| Crystal | Case | Functional | Remark | Thermochemical threshold energy at 0 K [eV] |
|---|---|---|---|---|
| electron-impact ion-pair formation of Au⁺ and Br⁻ from gas-phase AuBr | - | ωB97M-V//ωB97X-D3(BJ) | not checked against measurements | 8.22 |
| dissociation of an isolated SnBrI2 molecule into SnBrI and I⁻ upon capture of a free electron | - | r2SCAN-D4//ωB97X-D3(BJ) | not checked against measurements | -1.89 |
| F-loss channel forming VF3⁻ in DEA to gaseous VF4 | - | CCSD(T)//ωB97X-D3(BJ) | not checked against measurements; some of this molecule's thresholds have a large triples correction; a structure keeps a stray imaginary mode | 2.95 |
| gas-phase dissociative electron attachment e⁻ + GeMe2Br2 → GeMe2Br⁻ + Br | - | PBE0-D3(BJ)//ωB97X-D3(BJ) | not checked against measurements | 1.62 |
| gas-phase dissociative ionization e⁻ + TaCl2(OEt) → TaCl2⁺ + OEt + 2 e⁻ | - | B2GP-PLYP-D3(BJ)//ωB97X-D3(BJ) | not checked against measurements; a structure keeps a stray imaginary mode | 12.92 |
| the gas-phase dissociative electron attachment e⁻ + GeMe3 → GeMe2⁻ + CH3 | - | r2SCAN-D4//ωB97X-D3(BJ) | not checked against measurements | 1.37 |
| dissociation of an isolated SiH3(OAc) molecule into SiH2(OAc) and H⁻ upon capture of a free electron | - | r2SCAN-D4//ωB97X-D3(BJ) | not checked against measurements | 3.09 |
| gas-phase dissociative electron attachment e⁻ + Ru(Me-amd)2(CO) → Ru(Me-amd)2⁻ + CO | Me-amd: N,N'-dimethylacetamidinato | ωB97M-V//ωB97X-D3(BJ) | not checked against measurements; far from the other functionals; the double hybrid and the other functionals disagree | 1.27 |
| reaction GaF2Br(g) + e⁻ → GaF2⁺(g) + Br⁻(g) + e⁻ | - | r2SCAN-D4//ωB97X-D3(BJ) | not checked against measurements | 9.60 |
| gas-phase dissociative electron attachment e⁻ + GeCl2(OEt) → GeCl(OEt) + Cl⁻ | - | r2SCAN-D4//ωB97X-D3(BJ) | not checked against measurements | -1.51 |
| the gas-phase dissociative electron attachment e⁻ + SbH2 → SbH⁻ + H | - | B2GP-PLYP-D3(BJ)//ωB97X-D3(BJ) | not checked against measurements | 1.36 |
| formation of the loosely bound complex In(OH2)⁻ and a free Cl atom by DEA to InCl(OH2) in the gas phase | - | PBE0-D3(BJ)//ωB97X-D3(BJ) | not checked against measurements | 3.98 |